Calculated properties

Li4MnTiO6 (C2)
functional: r2SCAN+U
hole mass (at 10° from [101]): 1.8 m_e
hole mass (along b): 2.6 m_e
hole mass (at 11° from [10−1]): 11 m_e

MnUO4 (Cmmm, no. 65)
functional: r2SCAN+U
hole mass (along b): 0.73 m_e
hole mass (along c): 1.6 m_e
hole mass (along a): 3.1 m_e

MgFeTi4O10 (Amm2, no. 38)
functional: r2SCAN+U
hole mass (along c): 43 m_e

Rb4Mn3Cl10 (I4/mmm, no. 139)
functional: r2SCAN+U+rVV10
hole mass (in the ab plane): 7.3 m_e
hole mass (along c): 4.1 m_e